{"formula": "ZrRhSn", "sg": "P-62m", "case": "r2SCAN structure", "xc": "PBEsol + Boltzmann transport with a constant mean free path", "remark": "not checked against measurements", "orbital magnetoresistance with the field perpendicular to the current (three-axis average, field × mean free path = 100 T nm) [%]": 0.78, "orbital magnetoresistance with the field perpendicular to the current (three-axis average, field × mean free path = 1000 T nm) [%]": 35, "ordinary (orbital) longitudinal magnetoresistance averaged over three axes at a field–mean-free-path product of 100 T nm [%]": 0.43, "ordinary (orbital) longitudinal magnetoresistance averaged over three axes at a field–mean-free-path product of 1000 T nm [%]": 14}
{"formula": "first transition state in the aqueous cleavage of the Si-O bond of SiF3-OB(OH)3⁻ (a cluster model of borosilicate glass) by HF with H3O⁺", "case": "3 further explicit waters, etchant at 1 mol/L, its parts already together, associative path; at this point: Si-F forms and H transfer", "xc": "B3LYP-D4/C-PCM", "silicon–oxygen separation along the bond to the leaving group [Å]": 1.578, "absolute value of the imaginary frequency [cm⁻¹]": 110, "length of the forming Si–F bond [Å]": 2.427, "entering group–reaction centre–leaving group angle [deg]": 83}
{"formula": "ZnS", "sg": "F4̄3m, #216", "case": "γ-line for a rigid shift of 1/2[11̄0] on the (111) plane, on the shuffle plane, slip plane compressed equibiaxially by 2%", "xc": "r2SCAN", "remark": "not checked against measurements", "γ_usf with in-plane atomic positions held fixed and relaxation along the plane normal [mJ/m²]": 945, "normalized displacement at the GSFE curve maximum, with atoms relaxed only normal to the fault plane": 0.5, "τ_max (relaxed only along the normal) [GPa]": 8.43}
{"formula": "GaEt3 adsorbed on fluorinated wurtzite ZnO(10-10), with 11.9 F per nm²", "case": "not dissociated, surface concentration 0.75E14 cm-2", "xc": "rev-vdW-DF2//r²SCAN+rVV10", "remark": "not checked against measurements; partly dissociated, with a bond stretched by over 18%; the surface is metastable, as it has a lower form; at best metastable, as a reacted form is lower in r2SCAN+rVV10; a bond of the surface opens", "energy of adsorption, negative when adsorption is favorable [eV]": -1.12}
{"formula": "clean (110)-oriented RuAl surface", "case": "surface Al atom (bonded to 6 Ru and 4 Al, and to Si of the adsorbate; 0.1 Å below the adsorbate-free surface's top heavy atom) beside reacted SiMeCl3 (split into CH3Si (on Al and Ru) and 3 × Cl (on Al and Ru)), θ = 1.00 nm⁻²", "xc": "RPBE ΔSCF on r²SCAN+rVV10 geometries", "remark": "its lab check passed, but had no case like this; other products may be lower", "binding energy offset of the aluminum 2p3/2 photoemission peak from the substrate's own peak [eV]": 0.32}
{"formula": "the gas-phase dissociative ionization e⁻ + CFI3 → CI3⁺ + F + 2 e⁻", "xc": "PBE0-D3(BJ)//ωB97X-D3(BJ)", "thermodynamic threshold energy at 0 K [eV]": 11.56}
{"formula": "OH adlayer on the Co/Si-terminated CoSi₂(110) surface", "case": "surface cell area 1.21 nm²", "xc": "rev-vdW-DF2", "remark": "lies above a mixture of thinner and denser layers in rev-vdW-DF2", "work function Φ at 4.9 nm⁻² [eV]": 4.26, "mean Bader charge per adsorbate at 4.9 per nm² [e]": -0.79, "work function Φ at 6.6 nm⁻² [eV]": 3.91, "mean Bader charge per adsorbate at 6.6 per nm² [e]": -0.78}
{"formula": "Al₂O₃ on (0001)-oriented GaN", "case": "mean line of the regular Ga atoms inside the GaN in a stack", "xc": "PBEsol on HSE06 geometries", "remark": "one small model of the interface; the glass has partly ordered", "standard deviation of per-atom Ga 2p shifts in the initial-state approximation [eV]": 0.05}
{"formula": "Ni(111): Zn(C₂H₅)(acac)* -> Zn(C₂H₅)* + acac*", "case": "acac: acetylacetonate", "xc": "RPBE//rev-vdW-DF2", "remark": "no saddle was found on the path; the reactant is unbound in this method, so this means little", "top of the proposed energy profile, referenced to the adsorbed reactant [eV]": 0.02}
{"formula": "Cu2O", "sg": "Pn-3m", "case": "Mo on Cu's site", "xc": "r²SCAN with HSE06 band edges", "remark": "such peaks were too low in GaN", "emission maximum assuming radiative hole capture by a center of charge 0 [eV]": 0.76}
{"formula": "the gas-phase dissociative ionization e⁻ + RuH2(PF3)2 → RuH(PF3)2⁺ + H + 2 e⁻", "xc": "B2GP-PLYP-D3(BJ)//ωB97X-D3(BJ)", "remark": "not checked against measurements", "thermodynamic threshold energy at 0 K [eV]": 10.02}
{"formula": "the reaction Ti(CH3CH(CH3)O)* + H* → Ti* + CH3CH(CH3)OH* on Al-terminated Al3Ti(110)", "xc": "r²SCAN+rVV10//rev-vdW-DF2", "remark": "this method puts whole depositions too far uphill", "reaction energy relative to isolated adsorbed species, without coadsorbate interactions [eV]": 1.58}
{"formula": "a 5-atom Co cluster on monolayer WS2", "case": "unreacted with the surface", "xc": "r²SCAN+rVV10", "remark": "this method missed its lab check; the flat form isn't level", "energy of the heaped or upright form less the flat-lying form [eV]": -0.63}
{"formula": "cyclo-CH₂CH₂CH₂CH₂CH₂CH₂CH₂CH adsorbed on Ir(211)", "xc": "rev-vdW-DF2", "q_Bader(ads) [e]": -0.04, "work function shift on adsorption at 1 adsorbate per 1.09 nm² [eV]": -0.96, "top harmonic vibrational frequency of the adsorbed species [cm⁻¹]": 2971}
{"formula": "oxygen vacancy in amorphous indium–gallium oxide (In:Ga atomic ratio 1:5)", "case": "180-atom supercell, sample 8", "xc": "HSE06 (relaxed in HSE06) + transition-state theory with r²SCAN prefactors", "remark": "a learned potential made the glass; not checked against measurements", "log10 D (cm²/s) at 100 °C, EF at the CBM, with trapping in charge state 0": -21.5, "log10 D (cm²/s) at 200 °C, EF at the CBM, with trapping in charge state 0": -17.3, "log10 D (cm²/s) at 300 °C, EF at the CBM, with trapping in charge state 0": -14.5, "log10 D (cm²/s) at 400 °C, EF at the CBM, with trapping in charge state 0": -12.6}
{"formula": "the reaction Co(PF3)2* → Co(PF3)* + PF3* on Co/Si-terminated CoSi(100)", "xc": "RPBE//rev-vdW-DF2", "remark": "a bond is so stretched that an adsorbate may be little more than its pieces; no saddle, as the path falls straight to the products; the top lies below the separated reactants or products", "top of the proposed energy profile, referenced to the adsorbed reactant [eV]": -0.03}
{"formula": "Rh₃Si₄", "sg": "Pnma, #62", "xc": "rev-vdW-DF2", "cell volume per atom [Å3/atom]": 14}
{"formula": "am-InGaZnO₄", "case": "In atom (bonded to 6 O; 3.20 Å from the defect) at an O vacancy holding one H (charge -1; as H on metal; the missing O was bonded to 1 In and 3 Zn; nearest metals In at 1.4 Å, Zn at 2.2 Å, Zn at 2.4 Å, Zn at 3.0 Å and In at 3.2 Å)", "xc": "r2SCAN", "remark": "not checked against measurements; a learned potential made the glass; metals trap two of the electrons, and in HSE06 such forms are almost never as stable as charge +1; includes a lasting rearrangement of the glass; without the cell's charged background, about 0.2 eV higher per unit of positive charge; with the core hole its sign may differ", "initial-state ΔBE(In 1s) vs. the In mean in the defect-free film [eV]": -0.11, "In 1s BE shift (initial state only, same atom, defective minus pristine) [eV]": 0.12}
{"formula": "near-interface oxygen vacancy in a-Al₂O₃/a-InGaZnO₄", "case": "interface 2, depth 0.7 Å into a-InGaZnO₄, CN(Al) = 1, CN(Ga) = 1, CN(In) = 1", "xc": "r2SCAN", "remark": "one site in one model; shallow levels aren't counted; a lower structure may be missing", "most stable charge state over the full EF range of the a-InGaZnO₄ bandgap [e]": 2}
{"formula": "amorphous Al2O3 with 7.2 OH per nm²", "case": "dicarbonyl(methylcyclopentadienyl)(nitrosyl)molybdenum adsorbed on a full inhibitor layer of acetic acid (bound by AcOH + OH* → C2H3O2* + H2O; 5.4 per nm²), less one molecule per cell,, 1.11 nm² cell, gas at 10 Pa", "xc": "transition-state theory on optB88-vdW//r²SCAN+rVV10", "remark": "not checked against measurements; one patch of a glass that a learned potential made; the reference layer relaxed to a lower form; the slab has a lower form; with estimated vibrations", "log10 of the equilibrium site occupancy (fraction of sites) by the intact molecule at 250 °C, neglecting reactions": -3.8}
{"formula": "HfO₂/SiO₂/Si₀.₇₅Ge₀.₂₅(001) (channel strained to Si)", "case": "Si atom (bonded to 2 O at 1.63 to 1.64 Å, 1 Si at 2.36 Å and 1 Ge at 2.45 Å; 4.6 Å from the defect's centre; 0.2 Å into the Si0.75Ge0.25 from the Si0.75Ge0.25/SiO2 interface at the channel's upper face) at interstitial H (charge +1; 0.9 Å into the Si0.75Ge0.25 from the Si0.75Ge0.25/SiO2 interface at the channel's upper face) in a stack", "xc": "r²SCAN ΔSCF on HSE06 geometries", "remark": "atoms' shifts narrowly missed their lab check; one small model of the interface; the alloy is an ordered stand-in; the frozen core made Si's shifts 12% too large in test molecules", "Si 2p binding energy minus its average over interior sites of the Si₀.₇₅Ge₀.₂₅ without the defect [eV]": 2.24}
{"formula": "ZB InAs", "case": "I atom occupying an As lattice site (IAs)", "xc": "DD-RSH-CAM", "remark": "a further charge may be stable; this method missed its lab check", "maximum stable charge state [e]": 2, "lowest charge state that is stable [e]": 0.00}
{"formula": "gaseous BMe2(iBu)", "xc": "PBE0-D3(BJ)", "shortest B-C distance, centre to ligand [Å]": 1.568, "longest center-to-ligand B-C distance [Å]": 1.571, "IAO partial charge of the central B atom [e]": 0.39, "net atomic charge of the central boron atom by Bader partitioning [e]": 2.00}
{"formula": "clean copper (111) surface", "case": "H2O adsorbed on a full inhibitor layer of hexafluoroacetylacetone (enol) (bound by Hhfac → C5HO2F6* + ½ H2; 2.7 per nm²), 10 Pa gas pressure, 1.48 nm² cell", "xc": "transition-state theory on r²SCAN+rVV10", "remark": "this method missed its lab check on layers' densities and losses; includes a rearrangement of the surface", "log10 of the equilibrium site occupancy (fraction of sites) by the intact molecule at 250 °C, neglecting reactions": -7.5}
{"formula": "(110) boundary between ferroelectric domains with polarizations 180° apart in tetragonal BaTiO₃", "case": "under -1.5% biaxial strain in the plane normal to the polar axis", "xc": "LDA on r²SCAN+rVV10 geometries", "remark": "not checked against measurements", "domain wall energy [mJ/m²]": 23.7}
{"formula": "vacancy-compensated Y-doped Pca2₁ HfO₂, Y on 12.5% of cation sites and vacancies on 3.12% of O sites", "case": "zero stress, single Hf₂₈Y₄O₆₂ SQS, single domain, axis 1 ∥ long axis, axis 3 ∥ P (fluorite reference)", "xc": "r²SCAN+rVV10", "remark": "not checked against measurements", "stiffness coefficient C44 [GPa]": 80, "stiffness coefficient C55 [GPa]": 61, "stiffness coefficient C66 [GPa]": 106}
{"formula": "2H-MoSe₂", "sg": "P6₃/mmc, #194", "case": "interstitial Cu (Cuᵢ), using elemental reference phases for the atomic chemical potentials", "xc": "HSE06", "remark": "a lower state may be missing; not checked against measurements", "formation energy with the Fermi level at midgap [eV]": 1.10, "lowest-formation-energy charge state at midgap [e]": 1, "formation energy (charge +1, Fermi level at VBM) [eV]": 0.39, "formation energy (charge 0, Fermi level at VBM) [eV]": 1.56}
{"formula": "diamond cubic Si", "case": "interstitial Cl (Clᵢ), q = +1, n_def = 1 × 10²⁰ cm⁻³, no scattering by free carriers", "xc": "HSE06 (partly with r²SCAN force constants) + T-matrix and Boltzmann transport", "remark": "the same calculation in r2SCAN missed its lab check on dopants that give free carriers; from a small supercell, whose images affect the defect strongly; rough, as an atom is too loosely held to be harmonic", "average inverse relaxation time for phonon-defect scattering at 1 THz [ns⁻¹]": 0.098, "average inverse relaxation time for phonon-defect scattering at 1.5 THz [ns⁻¹]": 67, "average inverse relaxation time for phonon-defect scattering at 2 THz [ns⁻¹]": 1.4, "average inverse relaxation time for phonon-defect scattering at 3 THz [ns⁻¹]": 25, "average inverse relaxation time for phonon-defect scattering at 4 THz [ns⁻¹]": 89, "average inverse relaxation time for phonon-defect scattering at 6 THz [ns⁻¹]": 75}
{"formula": "cubic Y₂O₃", "sg": "Ia3̄, #206", "case": "Pt atom occupying an Y lattice site (PtY), Wyckoff position 24d, coordinated by 6 O at an average distance of 2.28 Å", "xc": "G₀W₀@r²SCAN + r²SCAN relaxation energies", "remark": "spin-orbit coupling matters here, and is left out; less sure for a partly filled d or f shell; the host's gap may be too narrow; not converged with the cell's size; not checked against measurements", "E(2+/+) - E_VBM [eV]": 1.17}
{"formula": "reaction IrO₂(OH)(g) + e⁻ → IrO(OH)⁻(g) + O(g)", "xc": "B2GP-PLYP-D3(BJ)//ωB97X-D3(BJ)", "remark": "not checked against measurements", "thermodynamic threshold energy at 0 K [eV]": 2.95}
{"formula": "dissociation of adsorbed cyclo[C(CH₂CH₃)CH₂CH₂CH₂CH] into cyclo[C(CH₂CH₃)CH₂CH₂CHCH]* and H* on Ru(101̄1)", "xc": "harmonic transition-state theory on optB88-vdW//rev-vdW-DF2", "remark": "the same calculation in rev-vdW-DF2 missed its lab check on barriers", "log₁₀ of the forward rate constant kf (s⁻¹) at 200 °C": 10.3, "log₁₀ of the forward rate constant kf (s⁻¹) at 300 °C": 10.8, "log₁₀ of the forward rate constant kf (s⁻¹) at 400 °C": 11.1, "300 °C reverse rate constant per site at unit coverages, log10(k/s⁻¹)": 5.6, "log10 of the reaction probability per incident gas molecule at 300 °C": 0.0}
{"formula": "C49 HfSi₂", "case": "r²SCAN geometry, c < a < b setting", "xc": "r²SCAN with spin–orbit coupling", "average Fermi velocity [×10⁵ m/s]": 6.90}